{"compound": "Mo", "space_group": "Im-3m, #229", "system": "vacancy-mediated jump of one V solute atom into an adjacent vacant Mo site, hop length 2.73 Å, hop vector (0.5, 0.5, 0.5) in units of the lattice vectors a, b, c", "method": "LAK + a wind-force scattering model", "remark": "the same calculation in r2SCAN missed its lab check; its sign is often wrong in transition metals", "electron-wind coefficient K, the wind's effective charge times the resistivity (negative if pushed along the electron flow) (current along the jump) [μΩ cm]": 78}
{"compound": "PdSi", "space_group": "Pnma, #62", "system": "hop of a host Si atom into an adjacent Si vacancy, hop length 2.76 Å, hop vector (-0.35, -0.5, -0.14) in units of the lattice vectors a, b, c", "method": "r²SCAN + a wind-force scattering model", "remark": "this method missed its lab check; its sign is often wrong in transition metals", "electron-wind coefficient K, the wind's effective charge times the resistivity (negative if pushed along the electron flow) (current along the jump) [μΩ cm]": -130, "electron-wind coefficient K, the wind's effective charge times the resistivity (negative if pushed along the electron flow) (current along a) [μΩ cm]": -88, "electron-wind coefficient K, the wind's effective charge times the resistivity (negative if pushed along the electron flow) (current along b) [μΩ cm]": -192}
{"compound": "TiAl₂", "space_group": "Cmmm, #65", "system": "hop of a host Ti atom into an adjacent Ti vacancy, jump distance 3.99 Å, fractional displacement (0, 0, 1), cell with a < b", "method": "PBEsol + a wind-force scattering model", "remark": "the same calculation in r2SCAN missed its lab check; its sign is often wrong in transition metals", "electron-wind coefficient K, the wind's effective charge times the resistivity (negative if pushed along the electron flow) (current along the jump) [μΩ cm]": -57}
{"compound": "AlCu", "space_group": "C2/m, #12", "system": "hop of a host Al atom into an adjacent Al vacancy, Al(2d) → Al(4i), d = 2.87 Å, Δr = (0.16, -0.5, -0.04) in fractional coordinates, final site with shortest bond to Cu of 2.43 Å, monoclinic angle β = 125°", "method": "LAK + a wind-force scattering model", "remark": "the same calculation in r2SCAN missed its lab check", "electron-wind coefficient K, the wind's effective charge times the resistivity (negative if pushed along the electron flow) (current along the jump) [μΩ cm]": -90}
{"compound": "Ag", "space_group": "Fm-3m, #225", "system": "migration of a substitutional W impurity atom into a neighboring V_Ag, hop length 2.9 Å, hop vector (0, 0.5, 0.5) in units of the lattice vectors a, b, c", "method": "PBEsol + a wind-force scattering model", "remark": "the same calculation in r2SCAN missed its lab check; the functionals differ widely; not relaxed in its magnetic state", "electron-wind coefficient K, the wind's effective charge times the resistivity (negative if pushed along the electron flow) (current along the jump) [μΩ cm]": -853}
{"compound": "Ru", "space_group": "P6₃/mmc, #194", "system": "migration of a substitutional Zr impurity atom into a neighboring V_Ru, hop length 2.7 Å, hop vector (1, 1, 0) in units of the lattice vectors a, b, c", "method": "PBEsol + a wind-force scattering model", "remark": "the same calculation in r2SCAN missed its lab check; its sign is often wrong in transition metals", "electron-wind coefficient K, the wind's effective charge times the resistivity (negative if pushed along the electron flow) (current along the jump) [μΩ cm]": 51}
{"compound": "Ir", "space_group": "Fm-3m, #225", "system": "migration of a substitutional Re impurity atom into a neighboring V_Ir, hop length 2.72 Å, hop vector (0, 0.5, 0.5) in units of the lattice vectors a, b, c", "method": "r²SCAN + a wind-force scattering model", "remark": "this method missed its lab check; not relaxed in its magnetic state; its sign is often wrong in transition metals", "electron-wind coefficient K, the wind's effective charge times the resistivity (negative if pushed along the electron flow) (current along the jump) [μΩ cm]": 161}
{"compound": "Nb", "space_group": "Im-3m", "system": "jump of one solute Cu atom into a neighboring Nb vacancy, 2.86 Å jump with fractional vector 0.5, 0.5, 0.5", "method": "r²SCAN + a wind-force scattering model", "remark": "this method missed its lab check; its sign is often wrong in transition metals", "electron-wind coefficient K, the wind's effective charge times the resistivity (negative if pushed along the electron flow) (current along the jump) [μΩ cm]": 45}